Computed values

Q: What does r2SCAN meta-GGA give for Ru1 Sc1 Zr2 [Immm]?
A: The average QTAIM charge of Sc is 1.42 e, the average QTAIM charge of Zr is 0.47 e and the average QTAIM charge of Ru is -2.35 e.

Task: estimate the r2SCAN meta-GGA result for Cu1 Ru3 Ti4 [Pmmm] (remark: metallic, and in good metals electrons carry most of the heat).
Answer: Pugh's ratio B/G 2.63, longitudinal speed of sound 6.17 km s⁻¹, transverse wave speed c$_T$ 3.10 km s⁻¹, average sound velocity 3.48 km s⁻¹, Debye temperature (Θ$_D$) 426 K and amorphous limit of the lattice thermal conductivity 1.2 W/m·K

Task: estimate the r²SCAN+rVV10 result for Rb2 Te3 Zr1 [P2$_1$/c].
Answer: pressure coefficient of the band gap dE_g/dP -70.3 meV/GPa, calculated bandgap volume deformation potential α$_V$ 1.02 eV, calculated direct band gap deformation potential ∂E$_g$,dir/∂ln V 0.87 eV and incompressibility K 14.5 GPa

Task: estimate the r2SCAN meta-GGA result for B2 Mg1 O5 Sr1 [P2$_1$/c].
Answer: electric field gradient V$_{zz}$ at Sr -4.53 ×10²¹ V/m², EFG asymmetry (Sr) 0.92, unsigned quadrupole coupling constant (QCC) of Sr 33.4 MHz, highest pure quadrupole resonance frequency of strontium 5.16 MHz, electric field gradient V$_{zz}$ at Mg 1.82 ×10²¹ V/m² and EFG asymmetry (Mg) 0.52

Task: estimate the r²SCAN+U result for VAsO2 [C2/m] (remark: metallic, and in good metals electrons carry most of the heat).
Answer: Pugh's ratio B/G 2.28, longitudinal speed of sound 6.34 km s⁻¹, transverse wave speed c$_T$ 3.33 km s⁻¹, average sound velocity 3.73 km s⁻¹, Debye temperature (Θ$_D$) 481 K and amorphous limit of the lattice thermal conductivity 1.4 W/m·K

Task: estimate the r²SCAN+rVV10 result for HgC4N3H5Cl2 [P21/m].
Answer: average Bader volume per Hg atom 19.7 Å³, average Bader volume per C atom 9.0 Å³, average Bader volume per N atom 14.5 Å³, average Bader volume per H atom 4.6 Å³ and average Bader volume per Cl atom 29.3 Å³

Task: estimate the r2SCAN meta-GGA result for Mg1 Nb1 O6 Sr2 [Fm$\bar{3}$m].
Answer: plasma frequency ω$_p$ 2.02 eV, rms Fermi velocity ⟨v_F²⟩^(1/2) 2.58 ×10⁵ m/s, λ × ρ$_0$ 31.8 ×10⁻¹⁶ Ω m² and current spin polarisation P -100 %

Task: estimate the r²SCAN+U+rVV10 result for Br6 Cr1 K1 Sr1 [P$\bar{3}$1c].
Answer: opposite-spin valence band edge below the VBM 0.03 eV and width of the fully spin-polarized energy window above the CBM 1.54 eV